Formula  Case  Functional  Local magnetic moment in the atomic spheres of the Sr at 139.5 fs [Bohr magnetons]  Local magnetic moment in the atomic spheres of the Sr at 160.5 fs [Bohr magnetons]  Local magnetic moment in the atomic spheres of the Sr at 184.5 fs [Bohr magnetons]
bare tetragonal SrTiO3(001), TiO2-ended  recoil ejection of Sr from the surface, single trajectory, Sr bonded to 12 O atoms of the slab and 1.85 Å lower than the highest atom, given 21.69 eV of kinetic energy along the outward normal, 1.21 nm² supercell, T = 0 K  r2SCAN molecular dynamics  0.09  0.10  0.08